Computed values

r²SCAN predicts that copper chromium diselenide in P6_3mc has a volumetric mass density of 5.94 g cm⁻³ and a cohesive energy of 3.69 eV/atom.